Computed values

[DFT-HSE06] AlN, complex of Y incorporated on the Al sublattice and O incorporated on the N sublattice, charge 0, spin 1/2, about C1 symmetry, nucleus: Al with 4 N at 1.87 to 1.90 Å, 3.09 Å from the atom with the most spin (remark: this charge is never the stable one; the isotropic part lacks core polarization): smallest-magnitude principal value of the ²⁷Al hyperfine tensor = 28.9 MHz, principal ²⁷Al hyperfine coupling of second-largest magnitude = 29.3 MHz, aluminum-27 A-tensor principal value with the largest magnitude = 33.3 MHz